DFT results

Calculations on V3Co [Pm-3n] (for T = 300 K) with r2SCAN yield a cubic force at classical thermal amplitudes (% of harmonic) of 9, a percent 4-phonon contribution to τ⁻¹ of heat-carrying phonons of 12 and a coherence contribution to lattice thermal conductivity in percent of 1.
With r²SCAN+U, we obtain for SrFe2(SeO3)4 [P2/m] (at 300 K) a cubic force at classical thermal amplitudes (% of harmonic) of 15, a percent 4-phonon contribution to τ⁻¹ of heat-carrying phonons of 12 and a coherence contribution to lattice thermal conductivity in percent of 10.
Calculations on La2EuS4 [I-42d] (for T = 600 K) with r2SCAN yield a cubic force at classical thermal amplitudes (% of harmonic) of 22, a percent 4-phonon contribution to τ⁻¹ of heat-carrying phonons of 9 and a coherence contribution to lattice thermal conductivity in percent of 21.
Calculations on CdAs2 [Pna21] (at 300 K) with r²SCAN+rVV10 yield a cubic force at classical thermal amplitudes (% of harmonic) of 19, a percent 4-phonon contribution to τ⁻¹ of heat-carrying phonons of 13 and a coherence contribution to lattice thermal conductivity in percent of 2.
Calculations on Ca2SiO4 [P21/c] (for T = 600 K) with r2SCAN yield a cubic force at classical thermal amplitudes (% of harmonic) of 21, a percent 4-phonon contribution to τ⁻¹ of heat-carrying phonons of 13 and a coherence contribution to lattice thermal conductivity in percent of 31.
Calculations on CrTeS [P3m1] (for T = 600 K) with r²SCAN+rVV10 yield a cubic force at classical thermal amplitudes (% of harmonic) of 28, a percent 4-phonon contribution to τ⁻¹ of heat-carrying phonons of 12 and a coherence contribution to lattice thermal conductivity in percent of 4.
Calculations on Rb2MoS4 [Pnma] (at 300 K) with r²SCAN+rVV10 yield a cubic force at classical thermal amplitudes (% of harmonic) of 18, a percent 4-phonon contribution to τ⁻¹ of heat-carrying phonons of 23 and a coherence contribution to lattice thermal conductivity in percent of 33.
With r²SCAN+rVV10, we obtain for SiTe [Cmc21] (for T = 300 K) a cubic force at classical thermal amplitudes (% of harmonic) of 16, a percent 4-phonon contribution to τ⁻¹ of heat-carrying phonons of 10 and a coherence contribution to lattice thermal conductivity in percent of 0.00.
With r²SCAN+U, we obtain for InCr(BO3)2 [R-3] (for T = 600 K) a cubic force at classical thermal amplitudes (% of harmonic) of 18, a percent 4-phonon contribution to τ⁻¹ of heat-carrying phonons of 7 and a coherence contribution to lattice thermal conductivity in percent of 4.
Calculations on 2H-LiNbS2 (for T = 300 K) with r2SCAN yield a cubic force at classical thermal amplitudes (% of harmonic) of 14, a percent 4-phonon contribution to τ⁻¹ of heat-carrying phonons of 8 and a coherence contribution to lattice thermal conductivity in percent of 1.
With r2SCAN, we obtain for InRhF6 [R-3] (for T = 600 K) a cubic force at classical thermal amplitudes (% of harmonic) of 25, a percent 4-phonon contribution to τ⁻¹ of heat-carrying phonons of 19 and a coherence contribution to lattice thermal conductivity in percent of 11.
With r2SCAN, we obtain for Sr3Ga2N4 [C2/c] (at 300 K) a cubic force at classical thermal amplitudes (% of harmonic) of 17, a percent 4-phonon contribution to τ⁻¹ of heat-carrying phonons of 5 and a coherence contribution to lattice thermal conductivity in percent of 8.
Calculations on CaHfWO6 [P-31c] (for T = 300 K) with r2SCAN yield a cubic force at classical thermal amplitudes (% of harmonic) of 14, a percent 4-phonon contribution to τ⁻¹ of heat-carrying phonons of 6 and a coherence contribution to lattice thermal conductivity in percent of 9.
Calculations on Ba4HfO6 [R-3c] (at 600 K) with r2SCAN yield a cubic force at classical thermal amplitudes (% of harmonic) of 23, a percent 4-phonon contribution to τ⁻¹ of heat-carrying phonons of 16 and a coherence contribution to lattice thermal conductivity in percent of 36.
With r2SCAN, we obtain for NaSi [C2/c] (at 300 K) a cubic force at classical thermal amplitudes (% of harmonic) of 23, a percent 4-phonon contribution to τ⁻¹ of heat-carrying phonons of 24 and a coherence contribution to lattice thermal conductivity in percent of 46.
With r²SCAN+U, we obtain for Mg6MnO8 [Fm-3m] (at 600 K) a cubic force at classical thermal amplitudes (% of harmonic) of 19, a percent 4-phonon contribution to τ⁻¹ of heat-carrying phonons of 8 and a coherence contribution to lattice thermal conductivity in percent of 12.